First-principles data

Cu2SiTe3 (Cm) by r2SCAN => density of states within about 0.4 eV of the Fermi energy 0.157 states/eV per atom
WFe2Ni (I-4m2), Mn substituting for W, 1 in 8 by r2SCAN => density of states within about 0.4 eV of the Fermi energy 0.724 states/eV per atom, spin polarisation of the electronic states near the Fermi level -27.32 %, total magnetic moment per cell 32.5 μB, max. atomic spin moment m<sub>s</sub> 3.278 μB